* HfWS₄ in P2₁, #4: GGA-PBEsol shortest interatomic distance 2.394 angstrom
* Cd2ZnSSe2 in P3m1, neutral H interstitial, 36-atom cell, from the pure elements: r2SCAN+D3(BJ)-ATM formation energy E_f 2.27 eV
* Ti₂RhC in R3̄m, #166, S replacing C, sublattice concentration 1/7: HSE06 hybrid DFT substitution energy -0.07 eV
* LaRhPdP₂(100) surface in P4/nmm, #129, 8.4 Å thick layer: r2SCAN meta-GGA surface energy σ 1.23 J m⁻²
* InAlPSb in R3m, #160: PET-OMat-S (machine-learned potential) mean atomic volume 27.9 A^3/atom
* V₄Al₅ in I4/mmm, #139, W replacing vanadium, sublattice concentration 1/12: BEEF-vdW electronic DOS in a window of about ±0.4 eV centered on the Fermi energy 0.744 states/eV per atom
* Cs₃KRb₂S₆ in Imm2, #44: r2SCAN meta-GGA density ρ 2.776 g/cm3, average nearest-neighbor distance 2.744 angstrom, a-axis lattice constant 7.236 angstrom, cell parameter along the b axis 15.13 angstrom, lattice parameter c 8.753 angstrom, average distance d_avg from Rb to the 6 nearest atoms 3.437 angstrom
* Ru2Ni3PtAl6 in P4/mmm, Ge substituting for Al (site 1 of 3), 8.33% Ge: GGA-PBEsol electronic DOS in a window of about ±0.4 eV centered on the Fermi energy 0.439 states/eV per atom
* Ni₂Cu₁₃ in P1̄, #2: r2SCAN meta-GGA mean atomic volume 11.3 A^3/atom
* Ca₂IrAgC in P4/mmm, #123: HSE06 hybrid DFT electronic DOS in a window of about ±0.4 eV centered on the Fermi energy 0.288 states/eV per atom
* Mo₂S₃Te in P2/m, #10: SCAN+rVV10 (remark: doubtful: it includes the strain energy of another functional's geometry) ΔHf -0.80 eV atom⁻¹
* ScAuAg, (110)-oriented film, with a thickness of about 7 Å: HSE06 hybrid DFT work function Φ 4.10 eV